Simulation summary

Calculations on an Au atom occupying an Ag lattice site in Ag3Sr7 (P6_3mc) (1 in 12) with optPBE-vdW yield a mean density of states in a window of roughly ±0.4 eV centred on E_F of 0.875 states/eV per atom.